Computed values

compound; case; theory; remark; result
bilayer of a-Al2O3 on top of a-In3GaZn2O8; "Ga atom (bonded to 3 O at 1.78 to 1.81 Å and 1 F at 1.90 Å; bonded to the added F; 0.9 Å into the amorphous In3GaZn2O8 from the interface) at an O vacancy with added F (charge +1; 1.2 Å into the amorphous In3GaZn2O8 from the interface) in a stack"; HSE06 ΔSCF; "atoms' shifts narrowly missed their lab check; one small model of the interface"; ΔBE(Ga 2p) vs. the interior mean of defect-free amorphous In3GaZn2O8 0.38 eV
amorphous In-Ga-Zn oxide (In:Ga:Zn = 1:4:1); metal atom (of those within 4 Å) whose 1s level changes most at interstitial H (charge +1); LAK ΔSCF on r2SCAN geometries; "not checked against measurements; a learned potential made the glass; without the cell's charged background, about 0.2 eV higher per unit of positive charge; some sites include a lasting rearrangement of the glass"; "Ga 2p XPS binding-energy shift from the element's average in the defect-free film (mean over 24 Ga-occupied sites) 0.28 eV; Ga 2p XPS binding-energy shift from the element's average in the defect-free film (lowest of 24 sites occupied by Ga) -0.26 eV; Ga 2p chemical shift with respect to the average Ga 2p binding energy in the defect-free film, highest of 24 sites where that atom is gallium 0.67 eV; mean Ga 2p core-level binding-energy shift over the 15 sites bonded to 4 O (relative to the Ga mean in the defect-free film) 0.32 eV; mean Ga 2p core-level binding-energy shift over the 9 sites bonded to 5 O (relative to the Ga mean in the defect-free film) 0.21 eV; Zn 2p XPS binding-energy shift from the element's average in the defect-free film (mean over 5 Zn-occupied sites) 0.39 eV"
amorphous oxide of Ga and Zn in the atomic ratio 2:1; "Ga atom (with a share of the trapped electrons; neighbours O at 1.87, 1.97 and 1.98 Å; nearest metal Zn at 2.60 Å; 1.54 Å from the defect) at an O vacancy with one H 2.0 Å away (charge -1; as H on metal; the missing O was bonded to 2 Ga and 2 Zn; the metals nearest to the vacant site are Ga at 1.5 Å, Zn at 1.6 Å, Ga at 2.0 Å, Zn at 2.7 Å and Zn at 2.8 Å)"; HSE06 ΔSCF on r2SCAN geometries; "not checked against measurements; a learned potential made the glass; metals trap two of the electrons; without the cell's charged background, about 0.2 eV higher per unit of positive charge"; Ga 2p XPS binding energy shift vs. the mean over Ga atoms in the defect-free film -0.97 eV
amorphous In-Ga-Zn-O (In:Ga:Zn = 1:3:2); "Ga atom (neighbours O at 1.84, 1.87, 1.89 and 2.09 Å; H at 1.77 Å; nearest metal Zn at 2.93 Å; 1.77 Å from the defect) at interstitial H (charge -1; as H on metal; nearest metals Ga at 1.8 Å, In at 1.9 Å, Ga at 3.1 Å, Ga at 3.3 Å and Ga at 3.3 Å)"; r2SCAN ΔSCF; "not checked against measurements; a learned potential made the glass; usually not the lowest form at this charge; includes a lasting rearrangement of the glass; without the cell's charged background, about 0.2 eV higher per unit of positive charge"; Ga 2p XPS binding energy shift vs. the mean over Ga atoms in the defect-free film 0.02 eV
amorphous In-Ga oxide (In:Ga = 3:1); "Ga atom (neighbours O at 1.93, 1.95, 1.96, 1.99, 2.03 and 2.16 Å; nearest metal Ga at 2.90 Å), defect-free, quenched sample 8"; r2SCAN ΔSCF; "not checked against measurements; a learned potential made the glass"; Ga 2p XPS binding energy shift vs. the mean over Ga atoms in the defect-free film -0.15 eV
amorphous Ga2O3; "Ga atom (neighbours O at 1.84, 1.87, 1.95 and 2.31 Å; H at 1.67 Å; nearest metal Ga at 3.15 Å; 1.67 Å from the defect) at an O vacancy holding one H (charge +1; as H on metal; the missing O was bonded to 3 Ga; nearest metals Ga at 1.7 Å, Ga at 2.1 Å, Ga at 2.3 Å, Ga at 3.3 Å and Ga at 3.3 Å)"; LAK ΔSCF on r2SCAN geometries; "not checked against measurements; a learned potential made the glass; without the cell's charged background, about 0.2 eV higher per unit of positive charge"; Ga 2p XPS binding energy shift vs. the mean over Ga atoms in the defect-free film 0.22 eV
amorphous In-Ga-Zn-O (In:Ga:Zn = 2:3:1); "Ga atom (with a share of the trapped electrons; neighbours O at 1.84, 1.88 and 1.89 Å; nearest metal In at 2.63 Å; 4.05 Å from the defect) at interstitial H (charge -1; as a hydroxyl; nearest metals Zn at 2.3 Å, Zn at 2.4 Å, Ga at 2.5 Å, Ga at 2.6 Å and Zn at 2.7 Å)"; r2SCAN ΔSCF; "not checked against measurements; a learned potential made the glass; metals trap two of the electrons, and in HSE06 such forms are almost never as stable as charge +1; without the cell's charged background, about 0.2 eV higher per unit of positive charge"; Ga 2p XPS binding energy shift vs. the mean over Ga atoms in the defect-free film -0.53 eV
amorphous In-Ga-Zn oxide (In:Ga:Zn = 1:1:2); "Ga atom (neighbours O at 1.81, 1.86, 1.87 and 1.88 Å; nearest metal Ga at 3.06 Å; 2.45 Å from the defect) at interstitial H (charge +1; as a hydroxyl; nearest metals Ga at 2.5 Å, Zn at 2.6 Å, Ga at 2.7 Å, In at 2.7 Å and In at 2.8 Å)"; LAK ΔSCF on r2SCAN geometries; "not checked against measurements; a learned potential made the glass; includes a lasting rearrangement of the glass; without the cell's charged background, about 0.2 eV higher per unit of positive charge"; Ga 2p XPS binding energy shift vs. the mean over Ga atoms in the defect-free film 0.48 eV
amorphous In-Ga oxide (In:Ga = 2:1); "Ga atom (neighbours O at 1.81, 1.86, 1.92 and 1.97 Å; nearest metal Ga at 2.85 Å; 3.72 Å from the defect) at an O vacancy (charge +2; the missing O was bonded to 2 In and 1 Ga; nearest metals Ga at 2.0 Å, In at 2.3 Å, In at 2.5 Å, Ga at 2.7 Å and In at 3.0 Å)"; HSE06 ΔSCF on r2SCAN geometries; "not checked against measurements; a learned potential made the glass; without the cell's charged background, about 0.2 eV higher per unit of positive charge"; Ga 2p XPS binding energy shift vs. the mean over Ga atoms in the defect-free film 0.42 eV
slab of Al0.25Ga0.75N with SiO2-covered polar faces; "Ga atom (bonded to 3 N at 1.90 to 1.96 Å and 1 F at 1.99 Å; bonded to the added F; 0.9 Å into the Al0.25Ga0.75N from the interface at the metal face (0001) of Al0.25Ga0.75N) at a Ga dangling bond (backed by three N) with added F (charge 0; 0.2 Å into the Al0.25Ga0.75N from the interface at the metal face (0001) of Al0.25Ga0.75N) in a stack"; PBEsol ΔSCF on HSE06 geometries; "atoms' shifts narrowly missed their lab check; one small model of the interface"; "shift in the gallium 2p core-electron binding energy from its mean inside the pristine Al0.25Ga0.75N 0.60 eV; initial-state contribution to the Ga 2p core-level shift relative to the mean line position inside defect-free Al0.25Ga0.75N 0.30 eV; Ga 2p final-state shift vs. the average peak position in the interior of the pristine Al0.25Ga0.75N 0.30 eV"
gallium phosphide; pair made of Cd replacing Ga and O replacing P, charge -2, atom: Ga with 3 P at 2.42 to 2.53 Å, 1 Cd at 2.79 Å and 1 O at 2.90 Å, 2.8 Å from the defect; r2SCAN ΔSCF; "such values missed their lab check, which had only other elements; one k-point can split like atoms by about 0.3 eV"; "ΔBE(Ga 2p) vs. defect-free bulk -1.49 eV; Ga 2p initial-state CLS vs. defect-free bulk -1.41 eV; final-state term of the Ga 2p CLS (referenced to the defect-free bulk) -0.08 eV"
amorphous oxide of In and Ga in the atomic ratio 1:1; "Ga atom (with a share of the trapped electrons; neighbours O at 1.87, 1.97 and 2.04 Å; nearest metal Ga at 2.54 Å; 3.99 Å from the defect) at an O vacancy holding one H (charge -1; as H on metal; the missing O was bonded to 2 In and 2 Ga; nearest metals Ga at 1.9 Å, In at 2.1 Å, In at 2.2 Å, Ga at 2.3 Å and Ga at 3.6 Å)"; HSE06 ΔSCF on r2SCAN geometries; "not checked against measurements; a learned potential made the glass; metals trap two of the electrons, and in HSE06 such forms are almost never as stable as charge +1; without the cell's charged background, about 0.2 eV higher per unit of positive charge"; Ga 2p XPS binding energy shift vs. the mean over Ga atoms in the defect-free film -0.57 eV